When Li on Al's site in InAlP2 (P-4m2) is calculated with DD-RSH-CAM, the (2−/−) charge transition level above the VBM is 0.58 eV and the (2−/−) charge transition level below the CBM is 1.79 eV.
When the H interstitial paired with a vacancy on the Si sublattice (H_i–V_Si) in beta-N4Si3 (P63/m, no. 176) (μ_tot(q = -1) = 0 μB, μ_tot(q = -2) = 1 μB, q = -1 in a metastable atomic configuration) is calculated with HISS (remark: one charge is never the lowest (negative U); this method missed its lab check), the (2−/−) charge transition level above the VBM is 2.18 eV and the (2−/−) charge transition level below the CBM is 4.45 eV.